Computed values

Task: estimate the r²SCAN+rVV10 result for the reaction HfCl4 → HfCl3* + Cl* (dissociative adsorption) on bare Co(0001) (0.84 nm² cell).
Answer: TS bond length of the Hf–Cl bond that is cleaved 2.62 Å and lower bound on the imaginary frequency of the transition state 38 cm⁻¹

Q: What does r²SCAN+rVV10 give for the reaction HfCl4 → HfCl3* + Cl* on bare Ir(111) slab (1.02 nm² supercell)?
A: The dTS(Hf–Cl) of the bond cleaved in the reaction is 3.16 Å, the lower bound on the imaginary frequency of the transition state is 83 cm⁻¹ and the ΔZPE‡ relative to the separated reactants is 0.00 eV.